[linear response in r²SCAN] tetragonal ZrZnGa2 (P4/mmm, tetragonal): electron-phonon coupling λ = 0.23
[linear response in r²SCAN] Pt2CuIn (P4/mmm): electron-phonon coupling λ = 0.16